First-principles data

InBa3Se4Cl [I4/mcm] was studied in r2SCAN+rVV10, where its energy separation between the two highest valence bands equals 0.00 eV.
In2MgGe [P4/mmm] was studied in r2SCAN meta-GGA, where its nearest-neighbour In–In distance equals 3.08 Å and its nearest-neighbour Mg–Ge distance equals 3.08 Å.
Within r2SCAN meta-GGA, AlAuTb [Pnma] (remark: metallic, and in good metals electrons carry most of the heat) is found to have a K/μ of 2.08, a longitudinal speed of sound of 4.05 km s⁻¹, a transverse sound velocity of 2.19 km s⁻¹, an average acoustic velocity of 2.45 km s⁻¹, a T_Debye of 265 K and a minimum lattice thermal conductivity κ_min of 0.62 W/(m K).
Within r2SCAN meta-GGA, La4GeBi [P21/m] is found to have a net spin moment of 0.00 μB per atom.
Within r2SCAN+rVV10 shifted to the HSE06 gap, InPbS2Cl [P2_1/m] is found to have a refractive index n for 589 nm light polarised nearly normal to the b–c plane of 2.48, a refractive index n for 589 nm light polarised at 5° to the c axis of 2.60 and a refractive index nb at 589 nm of 2.82.
Pt3PdBa2Ge4 [P-4m2] was studied in r2SCAN meta-GGA, where its Fermi-level DOS including spin-orbit effects equals 0.47 per eV per atom.
PdLa2Ge2 [C2/m] was studied in r2SCAN meta-GGA (remark: metallic, and in good metals electrons carry most of the heat), where its K/μ equals 2.18, its longitudinal speed of sound equals 4.15 km s⁻¹, its transverse sound velocity equals 2.21 km s⁻¹, its average acoustic velocity equals 2.47 km s⁻¹, its T_Debye equals 253 K and its minimum lattice thermal conductivity κ_min equals 0.56 W/(m K).
Within r2SCAN+rVV10, Bi3ZrLa [Pbcm] is found to have an average volume per atom of 30.3 A^3/atom.